- Ag2B2SSe3 (space group C2), C2 configuration, 50% heteroatomic pairs: PET-OMat-S (machine-learned potential) cell volume per atom 18.6 Å³ per atom
- Mg4WTe3O16 (space group C2), biaxially strained by -1% in the (001) plane: RS-DDH calculated electronic band gap 5.09 eV
- SiF4 (tetrafluorosilane) (space group C2/c), biaxially strained by -1% in the (001) plane: HSE06+D3 (remark: doubtful) hole effective mass (harmonic mean over directions) 7.250 mₑ
- LaLu2TaO7 (space group Cmcm), +0.75% biaxial strain in the (001) plane: SevenNet-0+D3(BJ) (machine-learned potential) cell volume per atom 13.4 Å³ per atom
- PbHg2Zn3Se6 (space group Pmm2): DFT (PBEsol) cell volume per atom 26.8 Å³ per atom
- Cu2Co2Al7 (space group C2/m): BEEF-vdW cell volume per atom 13.7 Å³ per atom
- AlGaSe3 (space group Pmm2): PET-OMAD-S (machine-learned potential) cell volume per atom 24.5 Å³ per atom
- Ga3Al4P6As (space group R3m): evGW0@PBEsol calculated electronic band gap 1.72 eV